Computed values

r2SCAN-L run on Bi2Se3O10 (C2/c), element: Se finished: mean shielding of ⁷⁷Se = 442 ppm, spread of ⁷⁷Se's shielding between its sites = 294 ppm